| Crystal | Case | Functional | Remark | Bader charge of Ir (ground state) [e] | Bader charge of Ir (with the core hole, counting its charge) [e] |
|---|---|---|---|---|---|
| (2×2) phase of fcc-site O on Ir(111) at 1/4 ML coverage | surface Ir atom (bonded to H and 9 Ir; 1.2 Å below the adsorbate-free surface's top heavy atom) beside reacted HCl (split into Cl (on Ir) and H (on Ir)), surface coverage 0.98 nm⁻² | r2SCAN on r2SCAN+rVV10 geometries | other products may be lower | -0.01 | -0.21 |